Simulation summary

With ωB97M-V//r2SCAN+rVV10, we obtain for the reaction O-Hf(NEtMe)3* → O-HfH(NEtMe)2* + MeN=CHMe (β-hydride elimination; following O-H* + Hf(NEtMe)4 → O-Hf(NEtMe)3* + HNEtMe; the grafted Hf is bonded to one O and one OH of the surface) on hydroxylated α-cristobalite SiO2(101) with 4.9 single silanols per nm² (1.63 nm² simulation cell) (remark: not checked against measurements; the saddle may be that of another motion) an activation barrier of 1.68 eV, a reverse barrier (from the adsorbed products) of 0.42 eV and an overall barrier (largest rise from any state to a later one, desorption included) of 2.24 eV.
With r²SCAN, we obtain for a Si dangling bond bonded to two O atoms and one Si atom near the interface between SiO2 and Si(001) in model 2 (0.9 Å into the amorphous SiO2 from interface 1, total charge 0, reaction: Si-H + H2O → Si-OH + H2) (remark: one path at one site in one model; not checked against measurements) an energy of the initial state relative to the neutral passivated site alone and H2O in the gas of -0.26 eV and an energy of the transition state relative to the neutral passivated site alone and H2O in the gas of 1.21 eV.
Calculations on SiCl2F on the Si-terminated IrSi(011) surface (axes b < a < c) with rev-vdW-DF2 (remark: some starts fell apart, so it may be short-lived) yield a net Bader charge on the adsorbate of 0.12 e, a work function change on adsorption (one adsorbate per 1.57 nm²) of 0.11 eV and a highest harmonic wavenumber of the adsorbate of 837 cm-1.
With r2SCAN on r2SCAN+rVV10 geometries, we obtain for one Xe atom in amorphous SiOCN with 11% H (modelled as Si40O40N18C10H14) (at one cell's bottleneck, in a ring of 7 Si, 2 N and 5 O atoms, centred 1.79 Å from the nearest atom of the undisturbed glass, closest contact Xe to O 2.66 Å) (remark: not checked against measurements; the glass is a bond-switching model) a barrier to permeation (highest point of the easiest path through the glass, relative to the free gas) of 5.15 eV and a barrier to diffusion (highest point of the easiest path through the glass, relative to the lowest site) of 5.26 eV.
With DD-PBE0 on r2SCAN+rVV10 geometries, we obtain for perovskite SrTiO3 ((111) film at -3% biaxial strain, space group C2/m) (remark: not checked against measurements) a calculated band gap of 3.38 eV.
With r2SCAN+rVV10, we obtain for a neutral Sc atom on Al's site in clean AlN (10-10) (1.23 nm² simulation cell) a mean length of the Sc atom's bonds to the host (in the top atomic layer) of 2.02 Å, a mean length of the Sc atom's bonds to the host (in the second atomic layer) of 2.06 Å, a mean length of the Sc atom's bonds to the host (in the third atomic layer) of 2.07 Å, a mean length of the Sc atom's bonds to the host (in the fourth atomic layer) of 2.05 Å and a mean length of the Sc atom's bonds to the host (in the sixth atomic layer) of 2.04 Å.
Calculations on 211 MAX phase V2AlC with GGA-PBEsol (remark: not checked against measurements) yield an electron-phonon coupling constant λ of 0.264, a transport electron-phonon coupling constant λ_tr (along a) of 0.288, a transport electron-phonon coupling constant λ_tr (along c) of 0.264 and a logarithmic average phonon energy ω_log of 35.1 meV.
With B3LYP-D4/C-PCM, we obtain for the second intermediate in the aqueous cleavage of the Ge-O bond of Ge(OH)3-OSi(OH)3 (a cluster model of SiGe's oxide) by H3PO4 (3 further explicit waters, etchant at 1 mol/L, associative path; at this point: adduct) a Ge-O distance (bond to the leaving group) of 2.144 Å.
Calculations on gaseous InHF2 (name: difluorohydridoindium) with ωB97M-V//ωB97X-D3(BJ) yield a F 2p share of the orbital emptied by vertical ionization of 57 %, a H 1s share of the orbital emptied by vertical ionization of 30 %, a In 5s share of the orbital emptied by vertical ionization of 5 % and a root-mean-square radius of the orbital emptied by vertical ionization of 1.9 Å.
Calculations on the reaction Al* + HfCl4(g) → [1 Hf in Al's place, with 1 Cl adsorbed]* + AlCl3(g) at a top Al atom (originally bonded to 3 O) on bare alpha-Al2O3(0001) (in-plane supercell area: 1.37 nm2) with HSE06-D3(BJ)//r2SCAN+rVV10 (remark: not checked against measurements) yield a reaction energy of the conversion of -0.55 eV.
With r²SCAN, we obtain for Mo at the coincidence interface of Ru(0001) with N-terminated TiN(111) (one solute atom per 1.01 nm², matched at 16:13 surface cells, rotated by 13.9°, TiN strained by 0.3% and 0.3%) (remark: this method missed its lab check; an idealized interface, with no sites tried inside the TiN) a Rice-Wang change in the work of separation per solute atom (negative if embrittling) (solute on the TiN fracture surface) of 0.54 eV and a change in the work of separation per area (solute on the TiN fracture surface) of 0.09 J/m².
With r²SCAN, we obtain for complex of one oxygen vacancy and 2 hydrogen atoms near the a-HfO2/a-In3GaZn2O8 interface (0.1 Å into the a-HfO2 from interface 1) (remark: one site in one model; a lower structure may be missing; the passivant doesn't stay bonded at the defect; not checked against measurements) a binding energy (positive if bound) relative to 2 free H atoms (charge +2 before and after) of 4.97 eV.
With r²SCAN, we obtain for an O atom (bonded to 2 Ga and 2 Zn; to 2 Ga and 1 Zn without the defect; 3.44 Å from the defect) at interstitial H (charge -1; as a hydroxyl; nearest metals Zn at 2.3 Å, Zn at 2.4 Å, Ga at 2.6 Å, Ga at 2.6 Å and Ga at 2.9 Å) in amorphous Ga-Zn mixed oxide with a molar Ga-to-Zn ratio of 1:2 (remark: not checked against measurements; a learned potential made the glass; metals trap two of the electrons, and in HSE06 such forms are almost never as stable as charge +1; without the cell's charged background, about 0.2 eV higher per unit of positive charge; with the core hole its sign may differ) an initial-state O 1s binding-energy shift (relative to its element's mean in the defect-free film) of 0.14 eV and an initial-state O 1s binding-energy shift (relative to the same atom without the defect) of -0.16 eV.
Calculations on gaseous SH(OiPr) (name: hydrido(isopropoxo)sulfur) with ωB97M-V//ωB97X-D3(BJ) yield a S 3p share of the extra electron's orbital in the relaxed anion of 85 %, a O 2p share of the extra electron's orbital in the relaxed anion of 10 % and a root-mean-square radius of the extra electron's orbital in the relaxed anion of 1.6 Å.
Calculations on CHCH(C)O/Mo(111) with optB88-vdW//rev-vdW-DF2 (remark: the same calculation in rev-vdW-DF2 missed its lab check) yield a formation energy (against CH4(g), H2O(g) and H2(g)) of 1.95 eV.
With PBEsol ΔSCF on r2SCAN geometries, we obtain for an N atom (bonded to 5 Ti at 2.02 to 2.13 Å; 2.7 Å from the defect's centre; 2.3 Å into the electrode from the electrode's outer plane) at Si on Ti's site (0.4 Å outside the electrode's outer plane) in a stack of monoclinic HfO2(010) slab contacted on both sides by TiN(001), with a surplus of 3.7 O atoms nm⁻² (remark: atoms' shifts narrowly missed their lab check; one small model of the interface) a core-level N 1s binding-energy shift (relative to the same atom without the defect) of -0.50 eV, an initial-state part of the N 1s shift (relative to the same atom without the defect) of -0.45 eV and a final-state (screening) part of the N 1s shift (relative to the same atom without the defect) of -0.05 eV.